- K2Ni3Se4 in Fddd, (010) surface, 7.8 Å film: HSE work function φ 4.5 eV
- full-Heusler NbNi$_2$Sn, (110) facet, 10.8 Å film: GAM work function φ 4.4 eV
- TiVCoAl in F$\bar{4}$3m, (110) facet, 8.4 Å film: r²SCAN (remark: doubtful) work function φ 4.3 eV
- SrCu3Ge2 in C2/m, (100) surface, 14.2 Å film: r²SCAN+D3(BJ)+SOC work function φ 3.6 eV
- Rh2Cu2Zn3 in R-3m, (0001) surface, 6.0 Å film: HSE work function φ 4.5 eV
- Sc$_5$SiS$_4$ in I4/m, (110) facet, 5.8 Å film: DFT-LDA work function φ 3.1 eV
- HfCuGe$_2$ in P4/nmm, (100) facet, 5.6 Å film: r²SCAN work function φ 4.4 eV
- Au$_4$Ag$_5$In, slab model of the (100) surface, about 7 Å thick (on the ordered crystal's own axes): vdW-DF-C09 work function φ 4.4 eV
- ZrMn$_2$P$_2$ in I4/mmm, (100) facet, 7.6 Å film: DFT-LDA (remark: doubtful) work function φ 4.7 eV
- Rh$_4$Pt$_5$, slab model of the (110) surface, about 12 Å thick ({100} on the underlying cubic axes): HSE work function φ 5.6 eV
- La$_6$PS$_5$ in C2/m, (010) facet, 18.6 Å film: r²SCAN work function φ 2.0 eV
- Mn$_3$Al$_2$B$_2$ in Cmmm, (100) facet, 4.3 Å film: HSE (remark: doubtful) work function φ 4.2 eV